Computed values

[r2SCAN] Si2V (space group P6222, no. 180), freestanding 0.35 nm (10-10) film, 5-layer slab, Si-terminated on both sides, outermost Si–Si interlayer spacing 0.64 Å before relaxation (remark: not checked against measurements; magnetic here, unlike the bulk, perhaps spuriously): energy per atom relative to the bulk crystal at 0 K (excess atoms referenced to diamond-structure Si) = 0.762 eV atom⁻¹, nominal-area surface energy γ (0 K, excess atoms at the chemical potential of bulk Si in the diamond structure) = 1.70 J/m²
[r2SCAN] near-interface oxygen vacancy in a-SiO2/a-InGaZnO4, layer: amorphous SiO2, distance from interface 2: 5.6 Å, bonded atoms: 2 Si (remark: one site in one model; one charge is only metastable; not converged with the cell's size; the same calculation in HSE06 missed its lab check): ε(+2/+1) − E_VBM, a-InGaZnO4 = 2.81 eV
[r2SCAN] amorphous In-Ga-Zn oxide (In:Ga:Zn = 10:1:1), In atom (bonded to 5 O; to 6 O without the defect; 2.33 Å from the defect) at an O vacancy (charge 0; the missing O was bonded to 3 In; nearest metals In at 2.0 Å, In at 2.1 Å, In at 2.3 Å, In at 2.9 Å and Zn at 3.2 Å) (remark: such values missed their lab check, which had only other elements; a learned potential made the glass; it may ionize in a larger cell): ¹¹⁵In quadrupole coupling C_Q (eQV_zz/h) = -223 MHz, electric-field-gradient (EFG) asymmetry η = 0.55
[r2SCAN] diamond cubic Si (space group Fd-3m), interstitial Al, net spin 1 μB at charge +2 and 0 μB at charge +1 (remark: one charge would lose its carrier to a band; such values missed their lab check): relaxation energy in charge state +2, from the equilibrium geometry of charge state +1 = 0.01 eV, Huang–Rhys factor S for relaxation in charge state +2 from the geometry of charge state +1 = 0.29, effective phonon energy ħΩ in charge state +2, along the +2/+1 configuration coordinate = 33 meV, relaxation energy in charge state +1, from the equilibrium geometry of charge state +2 = 0.01 eV, Huang–Rhys factor S for relaxation in charge state +1 from the geometry of charge state +2 = 0.29, effective phonon energy ħΩ in charge state +1, along the +2/+1 configuration coordinate = 33 meV
[RPBE on rescaled r2SCAN geometries] Rh (space group Fm-3m), free-standing 1.75 nm thick (110) film, 13 atomic layers, 300 K, current along [001] (remark: not checked against measurements; functionals differ widely on its moments): conductance per unit width in the ballistic limit (Fermi energy shifted by -0.2 eV) = 29.3 G₀/nm, conductance per unit width in the ballistic limit (Fermi energy shifted by -0.1 eV) = 32.0 G₀/nm, conductance per unit width in the ballistic limit (Fermi energy shifted by +0.1 eV) = 35.3 G₀/nm, conductance per unit width in the ballistic limit (Fermi energy shifted by +0.2 eV) = 39.9 G₀/nm
[PBEsol] CoSi (space group P213, no. 198), Fe_{Co} defect (remark: not checked against measurements; it's magnetic in only some functionals): relative formation energy of Fe (most stable site = 0) under extreme Co-rich conditions, at which a native defect forms at no energy cost = 0.59 eV, relative formation energy of Fe (most stable site = 0) under extreme Si-rich conditions, at which a native defect forms at no energy cost = 0.00 eV, formation energy relative to the most stable Fe site, at the midpoint of the chemical potential range = 0.00 eV
[r2SCAN+rVV10] polar orthorhombic (Pca21) ZrO2 with In on 6.25% of the cation sites and Ta on 6.25% of the cation sites, mechanically free, single Zr28In2Ta2O64 SQS, monodomain, long axis as 1, polarization as 3, sign of P taken from the fluorite reference (remark: not checked against measurements): elastic stiffness C11 = 357 GPa, elastic stiffness C22 = 382 GPa, elastic stiffness C33 = 369 GPa, elastic stiffness C23 = 126 GPa, elastic stiffness C13 = 103 GPa, elastic stiffness C12 = 141 GPa
[PBE0-D3(BJ)] gas-phase reaction cyclo[C(CH3)(SiH3)CHCHCHCH] → cyclo[CH(CH3)CHCHCHCH] + SiH2 (remark: not checked against measurements): ΔH_298K of reaction = 256.6 kJ mol⁻¹, entropy change of the reaction at 298 K and 1 bar = 161 J/(mol K)
[rev-vdW-DF2//r2SCAN+rVV10] clean cobalt (0001) surface, reaction C4H9S* → C4H8 + SH* at a full inhibitor layer of butanethiol (bound by BuSH → C4H9S* + ½ H2; 6.1 per nm²), surface cell area 1.47 nm² (remark: r2SCAN+rVV10 missed its lab check on layers' densities and losses): ΔE_rxn (adsorbed products) = 0.90 eV, ΔE_rxn (separated products) = 1.32 eV, desorption energy E_des of the gas-phase product = 0.42 eV
[r2SCAN] Gd-doped polar orthorhombic Hf0.5Zr0.5O2 (Pca2₁) with Gd on 12.5% of cation sites and charge-compensating vacancies on 3.12% of O sites, Hf14Zr14Gd4O62 SQS (one configuration), (111) film, in-plane strain +2% biaxial, single domain, long axis labelled 1, polarization axis labelled 3 with its sense taken from the fluorite parent (remark: not checked against measurements; the polar phase is strongly distorted): e31 = -1.76 C/m², e32 = -2.13 C/m², e15 = -0.19 C/m², e24 = 1.18 C/m²
[HSE06] monoclinic HfO2, Al_{Hf}–Va_{O} pair, lowest formation energy configuration for each q (remark: not checked against measurements): lowest eigenvalue of the elastic dipole tensor in charge state -1, with the Fermi level at the VBM (positive for lattice expansion) = -14.7 eV, second-largest principal value of the elastic dipole tensor Pij at q = -1 with the Fermi level at the valence band edge (positive sign for expansion) = -6.1 eV, P1 in the -1 charge state for EF = Ev (elastic dipole principal values ordered P1 ≥ P2 ≥ P3, positive for dilatation of the crystal) = -3.1 eV
[rev-vdW-DF2] CH2CH(ads) on the mixed Sc–Si termination of ScSi(010) (unit cell edges c < a < b) (remark: this method missed its lab check): formation energy with CH4(g) and H2(g) as reference states = 1.93 eV
[HSE06-D3(BJ)//r2SCAN+rVV10] hydroxylated β-Ga2O3(010), with 5.8 terminal OH and 5.8 bridging OH per nm², reaction OH* + aniline → NHPh* + H2O (surface group's replacement), 1.37 nm² cell (remark: not checked against measurements; a higher saddle may lie on the way; the barrier may be largely the molecule's release from another site): activation barrier relative to the adsorbed state = 1.01 eV, transition-state energy relative to the separated reactants = -0.30 eV, reverse barrier from the adsorbed products = 0.09 eV, energetic span of the reaction path, desorption included (largest rise from any state to a later one) = 1.39 eV
[RPBE//rev-vdW-DF2] the reaction Me-amd* → CH3NC(CH2)NCH3* + H* on Ru(10-11), Me-amd: N,N'-dimethylacetamidinate (remark: not checked against measurements): energy of reaction with all species adsorbed separately = 0.03 eV
[r2SCAN on r2SCAN+rVV10 geometries] bare W(110), Si atom (bonded to O and 3 C) of intact adsorbed SiMe3(OMe), coverage 0.88 per nm²: initial-state Bader charge of Si (no core hole) = 2.88 e
[rev-vdW-DF2] NbSi2 (space group P6422, no. 181), (10-10) face, outer planes as cut: Si/Si2/Nb/Si2 at depths of 0.0/0.7/1.3/2.0 Å (remark: not checked against measurements): specific surface energy (at mid-range chemical potentials) = 2.38 J/m², specific surface energy (Si-poor limit) = 2.56 J/m², specific surface energy (Si-rich limit) = 2.19 J/m²
[rev-vdW-DF2] Ni2Si (space group Pnma, no. 62), (110) face, outer planes as cut: Si/Ni/Ni/Ni at depths of 0.0/0.1/0.5/0.8 Å, axes: 5.0 × 3.7 × 7.0 Å (remark: not checked against measurements): specific surface energy = 2.21 J/m²
[PBEsol] polar orthorhombic (Pca21) HfO2 with Al on 3.12% of the cation sites, Gd on 3.12% of the cation sites and compensating vacancies on 1.56% of the O sites, stress-free, one quasi-random Hf30AlGdO63 cell (remark: not checked against measurements): average ion-clamped dielectric constant ε∞ = 5.03
[r2SCAN] monoclinic P21/c ZrO2 co-doped with Gd (12.5%) and Nb (12.5%) on the cation sublattice, zero external stress, random alloy modelled by one Zr24Gd4Nb4O64 SQS (remark: not checked against measurements): ΔE vs. Pca2_1 = -23.7 meV per formula unit
[HSE06 ΔSCF] HfO2/SiO2 on Si(001) (model 2), Hf atom (bonded to 6 O at 1.99 to 2.15 Å; 4.2 Å into the amorphous HfO2 from the SiO2/HfO2 interface nearest the channel's upper face) in a stack (remark: atoms' shifts narrowly missed their lab check; one small model of the interface; a final state kept from drawing electrons into an empty level; the frozen core made Hf's shifts 21% too large in test molecules): Hf 4f core-electron binding energy shift (ΔCEBE), with the a-HfO2 interior average set to zero = -0.26 eV
[harmonic transition-state theory on RPBE//rev-vdW-DF2] the reaction Mo(N(CH3)2)4* → Mo(CH3NCH2)(N(CH3)2)3* + H* on Mo(110) precovered with 4.6 H per nm², 1.75 nm² cell (remark: may be too fast, as any rise to the separated fragments isn't counted): log10 k_fwd (s⁻¹) at 200 °C = 9.2, log10 k_fwd (s⁻¹) at 300 °C = 9.8, log10 k_fwd (s⁻¹) at 400 °C = 10.2, log10 of the reactive sticking coefficient at 300 °C, neglecting site blocking by the layer = -7.8
[ωB97M-V/SMD//B3LYP-D4] aq. H2O2 oxidation of GeH(GeH3)(SiH3)-SiH3 (Ge-Si bond, SiGe cluster model), 3 additional explicit water molecules, 1 M etchant, stepwise oxidation (remark: this method missed its lab check; ωB97M-V's barriers for Ge and SiGe are far above those from measured etch rates): ΔG‡ at 25 °C (maximum rise in G from the reactants or any prior minimum) = 129.3 kJ mol⁻¹, log10(k_Eyring/s⁻¹) per bond at 25 °C with 1 mol/L etchant = -9.9, log10 k_Eyring (second order, per bond, k in L mol⁻¹ s⁻¹, dilute limit, 25 °C) = -9.9
[HSE06 ΔSCF] SiO2 on polar Al0.25Ga0.75N surfaces, O atom (bonded to 1 Si at 1.62 Å and 1 Al at 1.75 Å with an angle of 125°; 0.9 Å into the amorphous SiO2 from the interface at the metal face (0001) of Al0.25Ga0.75N) in a stack (remark: atoms' shifts narrowly missed their lab check; one small model of the interface): O 1s core-electron binding energy shift (ΔCEBE), with the a-SiO2 interior average set to zero = -1.07 eV
[DD-PBE0] F_O defect in a-In-Ga-Zn-O with a cation ratio of In:Ga:Zn = 1:1:2, O site coordinated by one Ga (1.90 Å), two Zn (2.08, 2.25 Å) and one In (2.09 Å) in the pristine host, Fermi level at CBM, relative to ½F2 and ½O2 (remark: a learned potential made the glass; not checked against measurements; one site in one model; the ion has left its site, so it's more like an interstitial near a neutral vacancy; includes a lasting rearrangement of the glass): formation energy at charge -1 = -0.44 eV
[r2SCAN+rVV10] Sc-doped polar orthorhombic Hf0.5Zr0.5O2 (Pca2₁) with Sc on 6.25% of cation sites and charge-compensating vacancies on 1.56% of O sites, (001) film, 0% biaxial strain, Hf15Zr15Sc2O63 SQS cell, homogeneous polarization switching via Pbcm with O crossing the cation planes: average relative displacement of anions and cations on polarization reversal = 0.703 Å, average dynamical charge per anion along the switching path = -2.02 e
[transition-state theory on rev-vdW-DF2//r2SCAN+rVV10] TiN(111) capped by 1 ML O in the next-layer N positions, with one in three O bearing H, reaction O-H* + Ta(NMe2)5 → O-Ta(NMe2)4* + HNMe2 (Ta(NMe2)5 = pentakis(dimethylamido)tantalum), 0.93 nm² periodic slab, gas held at 10 Pa (remark: this method missed its lab check on sticking probabilities; from a constrained structure, not a true saddle; with estimated vibrations): activation energy for reaction out of the adsorbed state from the Arrhenius equation at 250 °C = 1.50 eV, log k (base 10, k in s⁻¹) for the surface reaction from the adsorbed state at 250 °C = -5.1, log10 of the reactive sticking probability at 250 °C = -16.3
[r2SCAN] a-InGaZnO (In:Ga:Zn = 2:1:2), In atom (bonded to 5 O; 3.70 Å from the defect) at interstitial H (charge +1; as a hydroxyl; nearest metals Ga at 2.3 Å, Ga at 2.5 Å, Zn at 2.7 Å, Ga at 3.3 Å and In at 3.3 Å) (remark: not checked against measurements; a learned potential made the glass; includes a lasting rearrangement of the glass; without the cell's charged background, about 0.2 eV higher per unit of positive charge; with the core hole its sign may differ): initial-state In 1s core-level binding energy shift relative to the In average in the defect-free film = 0.05 eV, initial-state In 1s core-level binding energy shift relative to the same atom in the defect-free structure = 0.01 eV
[HSE06//r2SCAN+rVV10] Ge(100)-p(2×2) + 1.6 Br/nm², adsorbed on the bare buckled-dimer surface, 1.28 nm² supercell (remark: r2SCAN+rVV10 missed its lab check on level shifts): energy of the highest occupied electronic state in the slab's upper half, with the vacuum level at zero = -5.60 eV, lowest empty level of the top half of the slab, measured from vacuum = -4.75 eV
[HSE06 (partly with r2SCAN force constants) + T-matrix] α-Al2O3 (space group R-3c), Ga on Al's site, charge -2, Ga relaxed off the site (remark: not checked against measurements; the defect's scattering is probably a little low; a weak resonance can come from the cell's size): resonance frequency for phonon scattering = 3.2 THz
[r2SCAN] Er-doped polar orthorhombic HfO2 (Pca2₁) with Er on 6.25% of cation sites and charge-compensating vacancies on 1.56% of O sites, zero external stress, random alloy modelled by one Hf30Er2O63 SQS (remark: not checked against measurements): average ion-clamped dielectric constant ε∞ = 4.65
[scalar-relativistic Hartree-Fock] pair of neutral Li and Ta atoms in vacuum, lowest electronic state found, unrestricted calculation (remark: unlike r2SCAN's): Nα − Nβ at R = 0.4 Å = 4, Nα − Nβ at R = 0.45 Å = 4, Nα − Nβ at R = 1.3 Å = 6, Nα − Nβ at R = 1.4 Å = 6, Nα − Nβ at R = 1.5 Å = 6, Nα − Nβ at R = 1.6 Å = 6
[RPBE//r2SCAN+rVV10] clean Cu(111) surface after uptake of 27.3 F atoms/nm², reaction F(g) → F(surface), 0.66 nm² supercell (remark: r2SCAN+rVV10 missed its lab check; a rebuilt layer, which a real surface needn't reach): integral reaction energy at this coverage, averaged from zero coverage = -3.17 eV